Simulation summary

compound  symmetry  case  method  result
Ni₂Pd₃  #164  double counting: fixed, bands: r2scan, kelvin: 600  r2SCAN+DMFT at 600 K with a fixed double counting, paramagnetic  energy gap from paramagnetic DMFT 0.0 eV; largest long-lived local moment of the paramagnet along a single axis from dynamical mean-field theory 0.53 μ_B; largest instantaneous local magnetic moment along one axis from DMFT 1.06 μ_B
CsNaSrSi₄  #198  -  r2SCAN  atomic volume 30 Å³/atom
Nb₃In₆Si  #187  -  r2SCAN  atomic volume 21 Å³/atom
BeSiO₃  #12  -  HSE06  calculated band gap Eg 7.8 eV